Crystal  Symmetry  System  Functional  Remark  Energy of substitution [eV]
Mg4SSe3  R3m  Cl substituting for Se (site 1 of 3), 1 in 12  PW91  doubtful: it includes the strain energy of another functional's geometry  1.30
TiSiC₂  P6₃mc  niobium replacing titanium (Nb_Ti), 1/8 substitution  PET-MAD-S 1.6 (machine-learned potential)  -  0.56
InSn  Pm-3m  Ge substituting for In, 1 in 16  GGA-PBEsol  doubtful  0.20
ilmenite NiTiO3  R-3  Ga substituting for Ni, 1 in 8  r²SCAN  -  -0.67
In5AlSb6  P1  Cd substituting for In (site 1 of 5), 1 in 10  GGA-PBE  -  0.44
ZrTiO4  I-4m2  In substituting for Ti, 1 in 5  PET-OMat-S+D3(BJ) (machine-learned potential)  -  5.84
Ti₂NbCAs₂  P3m1  bismuth replacing titanium (Bi_Ti) (6-fold site), 1/8 substitution  SevenNet-0 (machine-learned potential)  -  3.43
K₂Sn₂O₃  I2₁3  indium replacing tin (In_Sn), 1/8 substitution  SevenNet-l3i5 (machine-learned potential)  -  0.39
CoNi₂Si₆  P3̄m1  aluminum replacing silicon (Al_Si) (next to 3 Co, 1 Ni and 6 Si), 1/24 substitution  GGA-PBE  doubtful: it includes the strain energy of another functional's geometry  -0.31
SrSnO₃  Imma  nitrogen replacing oxygen (N_O) (3-fold site), 1/24 substitution  r²SCAN  -  5.21
Sn₂S₃Se  Ima2  iron replacing tin (Fe_Sn) (next to 5 S and 1 Se), 1/8 substitution  SevenNet-l3i5 (machine-learned potential)  -  0.49
Cs3TaO8  I-42m  N substituting for O (site 1 of 2), 1 in 16  GGA-PBEsol  -  2.62
CaMgF₄  Cmmm  antimony replacing magnesium (Sb_Mg), 1/4 substitution  PBE+D3(BJ)  doubtful: it includes the strain energy of another functional's geometry  5.95
hcp Mg  P63/mmc  Ag substituting for Mg, 1 in 36  SCAN  doubtful: it includes the strain energy of another functional's geometry  -0.45
LiFeP  P4/nmm  nickel replacing iron (Ni_Fe), 1/8 substitution  GGA-PBEsol  -  -0.28
AlAsN₂O  Cc  cadmium replacing aluminum (Cd_Al), 1/6 substitution  PET-OMat-S (machine-learned potential)  -  5.47
Mg₂PtSi  P6₃/mmc  iron replacing platinum (Fe_Pt), 1/8 substitution  MACE-MPA-0 (machine-learned potential)  -  1.78
CsBa₂PI₂  P6̄m2  tellurium replacing iodine (Te_I), 1/8 substitution  r²SCAN  -  1.30
CSi₅  C2/m  arsenic replacing carbon (As_C), 1/6 substitution  PET-OMAD-S (machine-learned potential)  -  -0.34
SnMoS₄  P6̄m2  bismuth replacing tin (Bi_Sn), 1/4 substitution  vdW-DF-cx  doubtful: it includes the strain energy of another functional's geometry  1.38
Sc₂GaN₃  Immm  oxygen replacing nitrogen (O_N) (site 1 of 2), 1/15 substitution  MACE-MPA-0 (machine-learned potential)  -  -3.40
RbSn2AsBr2  P-6m2  S substituting for Br, 1 in 8  DFT-LDA  doubtful: it includes the strain energy of another functional's geometry  1.29
Si₃C₂Ge  Pmm2  indium replacing silicon (In_Si) (site 2 of 4), 1/12 substitution  TPSS  doubtful: it includes the strain energy of another functional's geometry  0.04
Bi₃SbTe₆  Cm  zirconium replacing bismuth (Zr_Bi) (site 1 of 3), 1/9 substitution  PET-OMat-S+D3(BJ) (machine-learned potential)  -  -1.31
Sc₂Au₂SnGe  P4̄m2  magnesium replacing scandium (Mg_Sc) (site 2 of 2), 1/8 substitution  r²SCAN  -  1.41
Ge₃Si₂C  Cm  gallium replacing germanium (Ga_Ge) (next to 1 C), 1/18 substitution  GGA-PBEsol  -  -0.19
NbVO₅  Cc  chlorine replacing oxygen (Cl_O) (site 5 of 5), 1/20 substitution  GGA-PBE  doubtful: it includes the strain energy of another functional's geometry  1.76
GeSi₅  P2/m  nitrogen replacing germanium (N_Ge), 1/4 substitution  AM05  doubtful: it includes the strain energy of another functional's geometry  1.28
Mg₂ZnO₃  P3m1  indium replacing zinc (In_Zn) (site 1 of 2), 1/6 substitution  DFT-LDA  -  1.15
Ga₂S₂Te  I4₁md  germanium replacing gallium (Ge_Ga), 1/12 substitution  r²SCAN+rVV10  doubtful: it includes the strain energy of another functional's geometry  2.02
Si₆Ge₅Sn  P3m1  phosphorus replacing silicon (P_Si) (site 4 of 6), 1/18 substitution  r²SCAN+rVV10  doubtful: it includes the strain energy of another functional's geometry  -0.04
W₂Mo₂S₇Se  P3m1  chlorine replacing selenium (Cl_Se), 1/4 substitution  MACE-MPA-0+D3(BJ) (machine-learned potential)  -  0.11